Computed values

crystal; symmetry; system; method; remark; result
HgNiRb3KO4; Amm2, no. 38; -; PBE+U; doubtful; hole conductivity effective mass (directional harmonic mean) 2.758 m0
costibite cobalt antimony sulfide; Pmn21, no. 31; neutral S antisite on the Sb site, 24-atom cell; PBEsol; -; density of states within about 0.4 eV of the Fermi energy 0.338 states/eV per atom
ordered CuIn0.5Al1.5; Fmm2, no. 42; neutral In antisite on the Al site (7-fold site), 36-atom cell, from the pure elements; PET-MAD-S 1.6 (machine-learned potential); -; formation enthalpy 0.40 eV
Ba2InBi; Amm2; (110) surface, 3.6 Å film; PET-OMAD-S (machine-learned potential); -; surface energy per unit area 0.41 J/m^2